Computed values

PBEsol on HSE06 geometries run on Ge, Ru_Ge defect, at the measured lattice, charge -1, spin 1/2, about C3v symmetry, nucleus: Ge with 4 Ge at 2.44 to 2.45 Å, 7.94 Å from the atom with the most spin, mean of 3 alike (remark: sensitive to the k-mesh; rough, as it's sensitive to the k-mesh; the isotropic part lacks core polarization) finished: isotropic ⁷³Ge hyperfine constant = -15.7 MHz, uniaxial part (A∥ − A_iso)/2 of the Ge-73 hyperfine tensor = -0.25 MHz